Q: What does r2SCAN+rVV10 give for Mo5 cluster on Ru(0001) (most stable flat-lying geometry)?
A: The min. d(Mo–Mo), intracluster is 2.37 Å, the shortest adsorbate–Ru(surface) distance is 2.45 Å, the Bader charge transfer from the cluster to the support (positive when the cluster loses electrons) is 1.50 e, the total Hirshfeld spin moment of the cluster is 0.0 Bohr magnetons and the E_adh (vs. isolated cluster at its as-adsorbed geometry, positive if bound) is 17.65 eV.

Task: estimate the r2SCAN+rVV10 result for Mo_3 on Cl-terminated Si(100)-(2×1), one Cl per dimer atom (lowest-energy configuration found, surface reaction allowed) (remark: it reacts with the surface, and a lower structure may well be missing).
Answer: min. d(Mo–Mo), intracluster 2.36 Å, shortest adsorbate–Cl(surface) distance 2.23 Å, total Hirshfeld spin moment of the cluster 0.0 Bohr magnetons and E_adh (vs. isolated cluster at its as-adsorbed geometry, positive if bound) 9.60 eV